Calculated properties

formula, space group, functional, ΔHf [eV atom⁻¹]
rhombohedral Bi4Ir4Se3S, R3, PET-MAD-S 1.6 (machine-learned potential), -0.33